Calculated properties

Task: estimate the r²SCAN result for Sr4BiO(PO4)3 [P21/m].
Answer: density ρ 4.79 g cm⁻³